Simulation summary

According to RPBE on r²SCAN+rVV10 geometries, one Ir atom on free-standing monolayer GaSe with one Se vacancy in the upper face (remark: not checked against measurements; a trap on the path costs more to leave; from below, a trap on the path costs more to leave; assumes that the spin changes freely; leaving the opening costs more) has an energy barrier for penetration through the sheet from above, measured from the landing site of 3.80 eV and a permeation barrier through the sheet from the lower side, relative to the adsorption site where the atom lands of 0.22 eV. According to DFT-r2SCAN, a Zn atom (bonded to 4 O; 3.72 Å from the defect) at an O vacancy holding two H (charge 0; as two H on metals; the missing O was bonded to 2 In and 1 Zn; nearest metals In at 2.1 Å, In at 2.5 Å, Zn at 2.5 Å, Zn at 2.6 Å and Zn at 3.7 Å) in amorphous InGaZnO4 of low density (4.75 g/cm³) (remark: not checked against measurements; a learned potential made the glass; with the core hole its sign may differ) has an initial-state zinc 1s core-electron binding energy minus its mean value in the film without defects of -0.28 eV and an initial-state Zn 1s core-level binding energy shift relative to the same atom in the defect-free structure of -0.01 eV. According to PBE0-D3(BJ)//ωB97X-D3(BJ), the reaction SnOBr(g) → SnBr(g) + O(g) (remark: not checked against measurements) has an energy required to break the bond at T = 0 K of 3.33 eV. According to CCSD(T)//ωB97X-D3(BJ), the gas-phase dissociative electron attachment e⁻ + TiCpH3 → TiCpH2⁻ + H (remark: not checked against measurements; some of this molecule's thresholds have a large triples correction) has a thermochemical threshold at 0 K of 1.65 eV. At the LAK ΔSCF on r²SCAN geometries level, a Zn atom (with a share of the trapped electrons; neighbours O at 1.90, 2.06 and 2.10 Å; nearest metal In at 2.58 Å; 5.87 Å from the defect) at an O vacancy holding one H (charge -1; as H on metal; the missing O was bonded to 1 In, 1 Ga and 1 Zn; nearest metals Ga at 2.1 Å, Zn at 2.3 Å, Zn at 3.1 Å, In at 3.4 Å and Zn at 3.5 Å) in amorphous In-Ga-Zn-O (In:Ga:Zn = 1:3:6) (remark: not checked against measurements; a learned potential made the glass; it may ionize in a larger cell; metals trap two of the electrons, and in HSE06 such forms are almost never as stable as charge +1; without the cell's charged background, about 0.2 eV higher per unit of positive charge) shows a Zn 2p core-level binding energy shift relative to the Zn average in the defect-free film of -0.21 eV. At the ωB97X-D3(BJ) level, gaseous ZrMeF2⁻ (singlet, anion of: difluoro(methyl)zirconium) shows a Hirshfeld charge on Zr of 0.07 e, a charge on the methyl ligand from Hirshfeld population analysis of -0.38 e and a Hirshfeld atomic charge of each F of -0.35 e. At the LAK + Boltzmann transport with a constant relaxation time level, Lu3Ru2Ge3 (Cmcm, no. 63) (r2SCAN-relaxed structure, a < b < c) (remark: the same calculation in r2SCAN missed its lab check on Hall coefficients for a constant mean free path; so anisotropic that a polycrystal's value can lie far from the mean) shows a normal Hall coefficient at 295 K (low field along a, negative for n-type conduction) of 9.86 ×10⁻¹⁰ m³/C, a low-field Hall coefficient R0 for H ∥ b at T = 295 K of 10.5 ×10⁻¹⁰ m³/C, a low-field ordinary RH (295 K, H ∥ c) of 8.95 ×10⁻¹⁰ m³/C and an ordinary Hall coefficient R0 in the weak-field limit at 295 K, averaged over directions (negative for electron-like carriers) of 9.76 ×10⁻¹⁰ m³/C. At the r²SCAN + T-matrix level, In on C's site in C (Fd-3m) (charge -1) (remark: not checked against measurements) shows a ν_res for phonon scattering of 6.2 THz. According to r²SCAN+rVV10, the La_Hf–V_O defect pair at a 90° head-to-tail domain wall on the (011) plane of ferroelectric HfO2 (Pca21) (a twin that exchanges b and c, by the operation (a,c,b), charge +1, defect at (0.5, 0, 0.5) and (0.25, -0.25, 0.75) of the non-polar parent's cell, 3-fold O site, one defect per 74 Å² of wall) (remark: not checked against measurements; the periodic cell distorts the wall's potential step; uncorrected for its images' field, which can attract the wall) has an unsigned energy difference of the defect between the two domains of 0.326 eV. According to a collision-limit estimate on r²SCAN-D4//PBE0-D3(BJ), the gas-phase reaction [In(SiH3)3]2 → 2 In(SiH3)3 (remark: not checked against measurements) has a maximum possible log10 k∞ at 200 °C, k∞ in s⁻¹ of 10.2, a maximum possible log10 k∞ at 300 °C, k∞ in s⁻¹ of 11.7 and a maximum possible log10 k∞ at 400 °C, k∞ in s⁻¹ of 12.8. According to DFT-PBEsol, rutile TiO2 with 1 Y for Ti and 1 V for Ti in 8 formula units (lowest arrangement found, stress-free, space group Cm, the ideal rutile cell's axes a ≤ b) (remark: the same calculation in PBEsol on the r2SCAN+rVV10 structure missed its lab check; functionals give different forms of the rutile cell) has an electronic dielectric constant along a of 6.15, an optical dielectric constant along the b axis of 6.15 and a high-frequency dielectric constant along c of 6.92. At the ωB97X-D3(BJ) level, the reactant complex of the gas-phase reaction Hf(N(CH3)2)3Cp + SiH3NHSiH3 → Hf(N(SiH3)2)(N(CH3)2)3 + CpH (singlet; second reactant: a molecular model of an imide bridge; surface modeled: silicon nitride) shows a ΔS with respect to the free reactants at 298 K and 1 bar of -193.0 J/(mol K) and a Hirshfeld group charge Q of the atoms originating from the first reactant of 0.10 e. At the harmonic transition-state theory on rev-vdW-DF2 level, the reaction Ru(EtCp)(dmpd)* + H* → Ru(EtCp)* + Hdmpd* on Ru(0001) (Hdmpd: 2,4-dimethyl-1,3-pentadiene, dmpd: 2,4-dimethylpentadienyl) (remark: this method missed its lab check on barriers; an adsorbed state has a lower form, perhaps behind a barrier; the path may rise further; only an estimate, as no saddle converged) shows a log10 of the forward rate coefficient in s⁻¹ per surface site at 200 °C, for unit coverages of the reactants of 1.5, a log10 of the forward rate coefficient in s⁻¹ per surface site at 300 °C, for unit coverages of the reactants of 3.3 and a log10 of the forward rate coefficient in s⁻¹ per surface site at 400 °C, for unit coverages of the reactants of 4.6. At the rev-vdW-DF2//r²SCAN+rVV10 level, MoO2Cl2 adsorbed on a full inhibitor layer of acetic acid (bound by AcOH + OH* → C2H3O2* + H2O; 5.7 per nm²) on wurtzite CoO(0001) with 5.7 bridging OH per nm² (a model of cobalt's native oxide) (1.40 nm² cell) (remark: not checked against measurements; its electronic state is in doubt; this method nearly closes the oxide's gap) shows a molecular adsorption energy (negative if bound) of -0.37 eV. At the PBEsol (partly with r²SCAN force constants) + T-matrix and Boltzmann transport level, As incorporated on the Ga sublattice in β-Ga2O3 (octahedrally coordinated Ga site, q = +2, defect density 1e20 cm⁻³, without phonon-carrier scattering, orientation-averaged) (remark: the same calculation in r2SCAN missed its lab check on dopants that give free carriers; the defect's scattering is probably a little low) shows a LTC at 300 K with the defect modelled solely by changes in interatomic force constants of 15.7 W/mK. At the r²SCAN+rVV10 level, the reaction O-[C3H9Si]* + Hf(NMe2)4 → O-Hf(NMe2)3* + [C3H9Si]NMe2 (Hf(NMe2)4 = tetrakis(dimethylamido)hafnium) at a full inhibitor layer of (dimethylamino)trimethylsilane (bound by SiMe3(NMe2) + H* → SiC3H9* + C2H7N; 0.7 per nm²) on methylated a-SiO2 (SiOCH model) with 2.8 Si-CH3 and 1.4 OH per nm² (slab cell with a surface area of 1.45 nm²) (remark: an unconfirmed saddle; one patch of a glass that a learned potential made; the slab may have a lower form) shows an atoms-in-molecules (AIM) charge of the reacting O atom at the transition state of -1.68 e, an atoms-in-molecules (AIM) charge of the reacting Si atom at the transition state of 3.01 e, an atoms-in-molecules (AIM) charge of the reacting Hf atom at the transition state of 2.42 e and an atoms-in-molecules (AIM) charge of the reacting N atom at the transition state of -1.26 e. According to rev-vdW-DF2 on r²SCAN+rVV10 geometries, one N2 molecule in porous carbon-doped oxide (SiCOH) with a methyl-to-silicon ratio of 2:3 (Si27C18O45H54 supercell) (most stable site in a single supercell, center 2.7 Å from the nearest unperturbed host atom, shortest guest–host distance d(N–H) = 2.78 Å) (remark: not checked against measurements; the glass is a bond-switching model) has a ΔE_sol (free gas → dissolved state, negative if exothermic) of -0.20 eV. At the harmonic transition-state theory on rev-vdW-DF2 level, the reaction TiCl* + H* → Ti* + HCl* on Si-terminated TiSi(210) (axes b < c < a) (remark: this method missed its lab check on barriers; no saddle was found on the path) shows a log10 of the forward rate coefficient in s⁻¹ per surface site at 200 °C, for unit coverages of the reactants of -11.6, a log10 of the forward rate coefficient in s⁻¹ per surface site at 300 °C, for unit coverages of the reactants of -6.9, a log10 of the forward rate coefficient in s⁻¹ per surface site at 400 °C, for unit coverages of the reactants of -3.6 and a log10 of the reverse rate constant in s⁻¹ at 300 °C, per site at unit coverages of 12.2. At the transition-state theory on HSE06-D3(BJ)//r²SCAN+rVV10 level, the reaction Ge-H* + SiH3Me → Ge-SiH2Me* + H2 (SiH3Me = methylsilane) on dimerized Ge(100)-(2×1) surface saturated with one H atom per dimer atom (cell footprint 1.28 nm², gas pressure set to 10 Pa) (remark: not checked against measurements; other bonds change too) shows a log10 of the desorption rate constant of the gaseous product in s⁻¹ at 250 °C of 12.5. According to PBEsol on HSE06 geometries, a Si dangling bond (backed by three Si) with added F (charge 0; at the interface; nearest its centre are F at 0.8 Å, Si at 0.8 Å and Si at 2.7 Å) in a stack of SiO2 on (001) silicon (remark: atoms' shifts narrowly missed their lab check; one small model of the interface) has a defect-induced O 1s XPS binding energy shift in the initial-state approximation, averaged over the 2 atoms forming the higher-valued of 2 sets located 3.6 Å from the center of the defect of -0.01 eV, a defect-induced Si 2p core-level binding energy shift (initial-state approximation, single atom at 3.7 Å from the defect centre, lower-valued of 2 groups there) of -0.10 eV, an initial-state contribution to the defect-induced Si 2p binding-energy shift ΔEB of an individual atom 3.7 Å from the defect center (algebraically higher of 2 distinct shifts at that distance) of 0.04 eV, a defect-induced O 1s core-level binding-energy shift without final-state effects, for an individual atom 3.8 Å from the defect centre of -0.04 eV, a defect-induced Si 2p core-level binding-energy shift without final-state effects, for an individual atom 3.9 Å from the defect centre of -0.07 eV and a defect-induced O 1s core-level binding-energy shift without final-state effects, for an individual atom 4.0 Å from the defect centre of -0.03 eV. At the r²SCAN+rVV10 level, a substrate-free ZrO2 film 8 cation layers thick, cut parallel to the (112) plane of the tetragonal P42/nmc crystal (5 adsorbed H2O per face per 37 Å² surface unit cell, indices based on a 3.6 × 3.6 × 5.2 Å unit cell) (remark: not checked against measurements; it may have no barrier to the lower form; some molecules are loosely bound and turn easily; sensitive to the arrangement of H; only metastable) shows an absolute vacuum-level difference between the two surfaces of 0.01 eV and an ionisation potential shift relative to the clean slab (measured from the bulk valence band maximum, averaged over the two faces) of -0.25 eV. At the optB88-vdW//rev-vdW-DF2 level, O adatom on the Mo(110) surface with an initial C areal density of 8.9 nm⁻² (lateral cell area: 1.12 nm²) (remark: the same calculation in rev-vdW-DF2 missed its lab check on clean surfaces; the surface itself rearranges; the layer has a lower arrangement that the search missed; may include a further rebuilding of the surface) shows a formation energy (reference species: H2O(g), H2(g)) of -2.23 eV and an E_ads − E_ads(clean surface), positive if weaker of -0.32 eV. At the r²SCAN+rVV10 level, the band of the N-C stretch of CH3 bonded to N (the 3rd highest in wavenumber of 3 such; 2 modes per cell) at the reacting site after the step N-H* + Hf(NEtMe)4 → N-Hf(NEtMe)3* + HNEtMe on β-Si3N4(0001) with 6.0 NH2/nm² and 6.0 NH/nm² (A_cell = 1.5 nm²) (remark: such values missed their lab check in r2SCAN+rVV10; the product may have lower forms) shows an ω_harm (intensity-weighted mean) of 1000 cm-1. At the RPBE//rev-vdW-DF2 level, SiI3CH3* → CH3* + SiI3* on Si-terminated tetragonal WSi2(112) (remark: only an estimate, as no saddle converged) shows a transition-state energy referenced to the vapour-phase reactant of 1.77 eV. At the r²SCAN+rVV10//rev-vdW-DF2 level, the conversion of adsorbed AlCl3 and adsorbed CoCl2 into adsorbed AlCl4 and adsorbed CoCl on Al/Co-terminated CoAl(110) (remark: this method puts whole depositions too far uphill; the energy of spin polarization is rev-vdW-DF2's; a bond is so stretched that an adsorbate may be little more than its pieces; the program warned about an electronic state; the slab's lower magnetic state isn't used) shows a ΔEr (each adsorbed species calculated separately) of -0.55 eV. According to B2GP-PLYP-D3(BJ)//ωB97X-D3(BJ), gaseous Co(EtCp)H (name: (ethylcyclopentadienyl)hydridocobalt) (remark: the doublet is spin-contaminated, so the true gap may differ much) has a ΔE_elec (doublet − quartet) of 0.80 eV. According to rev-vdW-DF2//r²SCAN+rVV10, the reaction HfCl4 → HfCl3* + Cl* at a full inhibitor layer of 2,2,6,6-tetramethyl-3,5-heptanedione (enol) (bound by Hthd → C11H19O2* + ½ H2; 1.3 per nm²) on bare Cu(111) slab (slab cell with a surface area of 1.48 nm²) (remark: not checked against measurements; an unconfirmed saddle; includes a rearrangement of the surface; the inhibitors move aside, over an unknown barrier) has an ETS − E(separated reactants) of -2.22 eV and an ETS(inhibited) − ETS(uninhibited), each at its best site of -1.58 eV. According to DFT-HSE06, an interstitial W atom in m-HfO2 (in the energetically most favorable arrangement on its migration route) (remark: a rival form or path lies close; not checked against measurements) has a ΔV_rel (q = +2, EF = EV) of 13.5 Å³ and a defect relaxation volume in charge state +2 at EF = E_CBM of 13.6 Å³. According to scalar-relativistic ωB97M-V, the O + Cr system (two neutral atoms in free space) (lowest-lying state found, central collision (b = 0), energy in the centre-of-mass frame) (remark: not checked against measurements) has a minimum approach distance at an energy of 1 eV of 1.235 angstrom, a minimum approach distance at an energy of 3 eV of 1.188 angstrom, a minimum approach distance at an energy of 10 eV of 1.083 angstrom, a minimum approach distance at an energy of 30 eV of 0.925 angstrom, a minimum approach distance at an energy of 100 eV of 0.724 angstrom and a minimum approach distance at an energy of 300 eV of 0.553 angstrom. At the PBE0-D3(BJ)//ωB97X-D3(BJ) level, the gas-phase ion-pair formation e⁻ + ZrCl(NMe2)2 → ZrCl(NMe2)⁺ + NMe2⁻ + e⁻ (remark: not checked against measurements) shows a thermochemical threshold at 0 K of 9.69 eV. According to rev-vdW-DF2//r²SCAN+rVV10, the reaction Ga(CH3)3(g) + H* → Ga(CH3)2* + CH4(g) (exchange with a surface group; the molecule's C atom bonds to the surface group's H atom, and the rest of the molecule stays on the surface) at a surface P atom on In0.5Ga0.5P(001)-(2×2), H-covered (one H adsorbed on each dimer, 1.28 nm² slab cell) (remark: not checked against measurements; one random arrangement of the alloy) has a ΔE_ads before reaction (negative if bound) of -0.85 eV, an energy of the separated products relative to the separated reactants of -1.02 eV, a reaction energy from separated reactants to adsorbed products, before desorption of -1.19 eV and a desorption energy E_des (gaseous product) of 0.17 eV. At the r²SCAN+rVV10 level, a freestanding (100)-oriented film of rocksalt MgO (Fm-3m, 7 cation layers thick) (3×3 cell, bare, doped with 1 Ca for Mg per 79 Å² cell, dopants in the middle layers) (remark: not checked against measurements) shows a solution energy (taking up rock-salt CaO and giving off rock-salt MgO) of 1.121 eV per Ca and an unsigned change in vacuum-level step relative to the undoped film of 0.00 eV.